DFT results

With r2SCAN, we obtain for Pt₈CoMo₂ [No. 12] a density of electronic states at εF of 0.84 per eV per atom.

With r2SCAN, we obtain for Pb₂O₂H₂BrCl [No. 8] an electron effective mass m* of 0.43 m_e.